DFT results

* CrMnPt2 in P4/mmm: r²SCAN bulk modulus 189 GPa